Calculated properties

We ran WC on tetragonal Cs3 H5 Mn1 (I4/mcm) and found that its maximum local spin moment is 4.037 μ_B.